Crystal & Theory & Remark & Areal resistance [fΩ m²] & Mean probability of electron backscattering at the interface [%] & Landauer conductance divided by cross-sectional area [×10¹⁵ S/m²] \\
\hline
Σ33 (714)[11-2] symmetric tilt grain boundary in bcc W & PBEsol+SOC + Landauer transport & the same calculation in r2SCAN missed its lab check & 1.52 & 54.3 & 0.3583 \\